Computed values

We ran r2SCAN+U on KMo(SO4)2 (P-3) and found that its avg. Bader vol. (K) is 20.6 Å³, its avg. Bader vol. (Mo) is 12.6 Å³, its avg. Bader vol. (S) is 3.5 Å³ and its avg. Bader vol. (O) is 15.7 Å³.
When Ti8CuC4 (C2/m) is calculated with DFT (r2SCAN), the avg. Bader vol. (Ti) is 11.4 Å³, the avg. Bader vol. (Cu) is 24.2 Å³ and the avg. Bader vol. (C) is 13.8 Å³.
We ran DFT (r2SCAN) on TcRu (P-6m2) and found that its avg. Bader vol. (Tc) is 13.6 Å³ and its avg. Bader vol. (Ru) is 14.1 Å³.
We ran r2SCAN+rVV10 on C16H32O4 (P-1) and found that its avg. Bader vol. (C) is 8.3 Å³, its avg. Bader vol. (H) is 6.8 Å³ and its avg. Bader vol. (O) is 13.3 Å³.
We ran DFT (r2SCAN) on TiP2O7 (C2/c) and found that its avg. Bader vol. (Ti) is 6.8 Å³, its avg. Bader vol. (P) is 2.7 Å³ and its avg. Bader vol. (O) is 14.4 Å³.
When CaRhBi2 (Cmcm) is calculated with r2SCAN+rVV10, the avg. Bader vol. (Ca) is 14.9 Å³, the avg. Bader vol. (Rh) is 22.8 Å³ and the avg. Bader vol. (Bi) is 30.5 Å³.
We ran r2SCAN+U on RbMn(NO2)3 (R3) and found that its avg. Bader vol. (Rb) is 24.0 Å³, its avg. Bader vol. (Mn) is 10.6 Å³, its avg. Bader vol. (N) is 8.8 Å³ and its avg. Bader vol. (O) is 13.7 Å³.
When Na2AgScI6 (R3) is calculated with r2SCAN+rVV10, the avg. Bader vol. (Na) is 9.9 Å³, the avg. Bader vol. (Ag) is 27.1 Å³, the avg. Bader vol. (Sc) is 11.6 Å³ and the avg. Bader vol. (I) is 50.1 Å³.
When YRh2In (Fm-3m) is calculated with DFT (r2SCAN), the avg. Bader vol. (Y) is 13.3 Å³, the avg. Bader vol. (Rh) is 20.6 Å³ and the avg. Bader vol. (In) is 17.3 Å³.
When CuScAs2O7 (C2) is calculated with DFT (r2SCAN), the avg. Bader vol. (Cu) is 13.2 Å³, the avg. Bader vol. (Sc) is 8.3 Å³, the avg. Bader vol. (As) is 7.6 Å³ and the avg. Bader vol. (O) is 14.6 Å³.
When BaSnS3 (Pnma) is calculated with r2SCAN+rVV10, the avg. Bader vol. (Ba) is 25.0 Å³, the avg. Bader vol. (Sn) is 15.0 Å³ and the avg. Bader vol. (S) is 27.4 Å³.
We ran DFT (r2SCAN) on Sr2Pd4Sn3Sb (P-4m2) and found that its avg. Bader vol. (Sr) is 19.7 Å³, its avg. Bader vol. (Pd) is 23.9 Å³, its avg. Bader vol. (Sn) is 24.3 Å³ and its avg. Bader vol. (Sb) is 26.6 Å³.
When La2SiP (Cmcm) is calculated with r2SCAN+rVV10, the avg. Bader vol. (La) is 24.0 Å³, the avg. Bader vol. (Si) is 27.9 Å³ and the avg. Bader vol. (P) is 32.4 Å³.
We ran DFT (r2SCAN) on Li8Ta2O9 (P-1) and found that its avg. Bader vol. (Li) is 3.0 Å³, its avg. Bader vol. (Ta) is 8.9 Å³ and its avg. Bader vol. (O) is 15.2 Å³.
We ran DFT (r2SCAN) on Sr2ZrPt4Sn3 (P-4m2) and found that its avg. Bader vol. (Sr) is 19.1 Å³, its avg. Bader vol. (Zr) is 16.6 Å³, its avg. Bader vol. (Pt) is 28.1 Å³ and its avg. Bader vol. (Sn) is 21.6 Å³.
We ran DFT (r2SCAN) on LiSbS2 (R-3) and found that its avg. Bader vol. (Li) is 4.0 Å³, its avg. Bader vol. (Sb) is 23.0 Å³ and its avg. Bader vol. (S) is 30.9 Å³.
We ran DFT (r2SCAN) on PdCu2Au (I4/mmm) and found that its avg. Bader vol. (Pd) is 15.6 Å³, its avg. Bader vol. (Cu) is 10.9 Å³ and its avg. Bader vol. (Au) is 17.9 Å³.
When C10H14N2O3 (P-1) is calculated with r2SCAN+rVV10, the avg. Bader vol. (C) is 9.2 Å³, the avg. Bader vol. (H) is 5.6 Å³, the avg. Bader vol. (O) is 16.2 Å³ and the avg. Bader vol. (N) is 9.0 Å³.
We ran DFT (r2SCAN) on Hf2Rh6B (Fm-3m) and found that its avg. Bader vol. (Hf) is 12.2 Å³, its avg. Bader vol. (Rh) is 16.2 Å³ and its avg. Bader vol. (B) is 5.5 Å³.
When HfZr2Fe4As4 (Pm) is calculated with DFT (r2SCAN), the avg. Bader vol. (Hf) is 14.1 Å³, the avg. Bader vol. (Zr) is 14.2 Å³, the avg. Bader vol. (Fe) is 13.3 Å³ and the avg. Bader vol. (As) is 22.2 Å³.
When AgC2S2O6F6 (P-1) is calculated with r2SCAN+rVV10, the avg. Bader vol. (Ag) is 15.1 Å³, the avg. Bader vol. (C) is 3.2 Å³, the avg. Bader vol. (S) is 5.0 Å³, the avg. Bader vol. (O) is 15.6 Å³ and the avg. Bader vol. (F) is 15.8 Å³.
We ran r2SCAN+U on Cs2AgCeBr6 (Fm-3m) and found that its avg. Bader vol. (Cs) is 42.9 Å³, its avg. Bader vol. (Ag) is 19.7 Å³, its avg. Bader vol. (Ce) is 20.6 Å³ and its avg. Bader vol. (Br) is 41.4 Å³.
When CoRh2Pt8 (C2/m) is calculated with DFT (r2SCAN), the avg. Bader vol. (Co) is 9.7 Å³, the avg. Bader vol. (Rh) is 13.5 Å³ and the avg. Bader vol. (Pt) is 15.7 Å³.
We ran r2SCAN+rVV10 on C20H26Cl6N6O4Pu (P-1) and found that its avg. Bader vol. (N) is 13.3 Å³, its avg. Bader vol. (H) is 4.3 Å³, its avg. Bader vol. (Pu) is 15.7 Å³, its avg. Bader vol. (C) is 9.9 Å³, its avg. Bader vol. (O) is 18.8 Å³ and its avg. Bader vol. (Cl) is 33.4 Å³.
We ran DFT (r2SCAN) on Sc3Ir4Al (Pmmm) and found that its avg. Bader vol. (Sc) is 9.1 Å³, its avg. Bader vol. (Ir) is 23.3 Å³ and its avg. Bader vol. (Al) is 5.4 Å³.
When HgZn2Cl6 (C2/c) is calculated with r2SCAN+rVV10, the avg. Bader vol. (Hg) is 21.3 Å³, the avg. Bader vol. (Zn) is 12.4 Å³ and the avg. Bader vol. (Cl) is 29.6 Å³.
When YNi2CuGa4 (R-3m) is calculated with DFT (r2SCAN), the avg. Bader vol. (Y) is 16.4 Å³, the avg. Bader vol. (Ni) is 14.7 Å³, the avg. Bader vol. (Cu) is 11.9 Å³ and the avg. Bader vol. (Ga) is 16.2 Å³.
When Ca3Ag7Ge4 (Imm2) is calculated with DFT (r2SCAN), the avg. Bader vol. (Ca) is 14.2 Å³, the avg. Bader vol. (Ag) is 21.4 Å³ and the avg. Bader vol. (Ge) is 22.7 Å³.
We ran DFT (r2SCAN) on LaYInGa (P4mm) and found that its avg. Bader vol. (La) is 25.5 Å³, its avg. Bader vol. (Y) is 17.9 Å³, its avg. Bader vol. (In) is 33.7 Å³ and its avg. Bader vol. (Ga) is 29.6 Å³.
When Sr4PtAg (P4/mmm) is calculated with DFT (r2SCAN), the avg. Bader vol. (Sr) is 25.8 Å³, the avg. Bader vol. (Pt) is 56.1 Å³ and the avg. Bader vol. (Ag) is 58.1 Å³.
When KH2ICl8 (P-1) is calculated with r2SCAN+rVV10, the avg. Bader vol. (K) is 22.7 Å³, the avg. Bader vol. (H) is 3.9 Å³, the avg. Bader vol. (I) is 17.0 Å³ and the avg. Bader vol. (Cl) is 32.4 Å³.
We ran DFT (r2SCAN) on RbPt4O8 (R-3m) and found that its avg. Bader vol. (Rb) is 27.1 Å³, its avg. Bader vol. (Pt) is 14.4 Å³ and its avg. Bader vol. (O) is 13.1 Å³.